Simulation summary

Crystal & Symmetry & Method & Remark & Highest phonon wavenumber at q = 0 (without LO–TO splitting) [cm^-1] \\
\hline
MnFe2PtNi2 & P4mm & PET-OMat-S (machine-learned potential) & not the ground state; without LO-TO splitting & 260 \\